{"compound": "trigonal yttrium oxide fluoride", "system": "substitutional gold on the yttrium site", "method": "r2SCAN", "dNN(Au–O) at q = -4 [Å]": 2.66, "Au off-site displacement, q = -4 [Å]": 1.08}
{"compound": "inverse spinel dizinc stannate", "space_group": "P4₁22", "system": "gold interstitial defect", "method": "DD-RSH-CAM", "remark": "this charge state isn't settled", "dNN(Au–O) at q = +1 [Å]": 1.92}
{"compound": "ordered Mg₀.₅Zn₀.₅O", "space_group": "Pmc2₁", "system": "gold interstitial defect, alloy with ordered site occupancies", "method": "r2SCAN", "dNN(Au–O) at q = +2 [Å]": 1.98, "dNN(Au–O) at q = +1 [Å]": 1.98}
{"compound": "HfZrO4", "space_group": "P-1", "system": "interstitial Au, an ordered alloy", "method": "HSE06", "dNN(Au–O) at q = +3 [Å]": 1.96, "dNN(Au–O) at q = +1 [Å]": 2.05, "dNN(Au–O) at q = -1 [Å]": 2.20}